Computed values

NaV2O4 [Pmmn, orthorhombic] by r²SCAN+U → bulk modulus 86 GPa
La2Th3O [C2/m, monoclinic] by r²SCAN → bulk modulus 48 GPa
CaO3 [Aea2, orthorhombic] by r²SCAN → bulk modulus 81 GPa
Fe4Ir3Al [P21/m] by r²SCAN → bulk modulus 230 GPa
Ba7CuFe8As16O44 [Amm2, orthorhombic] by r²SCAN+U → bulk modulus 65 GPa
Na3Sc7Zr3S15 [Cm, monoclinic] by r²SCAN → bulk modulus 52 GPa
MgHf(BO3)2 [R-3, rhombohedral] by r²SCAN → bulk modulus 151 GPa
Sr6Mg2As2Te5 [R-3m, rhombohedral] by r²SCAN+rVV10 → bulk modulus 41 GPa
NiAs-type nickel(II) sulfide by r²SCAN → bulk modulus 113 GPa [experiment: bulk modulus 156 GPa (NiAs type, isothermal, powder XRD)]
NaCaSiTe3 [C2/m, monoclinic] by r²SCAN → bulk modulus 22 GPa
LiAc2I3 [I4/mmm] by r²SCAN → bulk modulus 25 GPa
CaSi2B2O8 [P-1] by r²SCAN → bulk modulus 169 GPa [experiment: CaSi2B2O8 (danburite, Pnma): bulk modulus 113.6 GPa (single crystal, isothermal, K' fixed at 4, single-crystal X-ray diffraction)]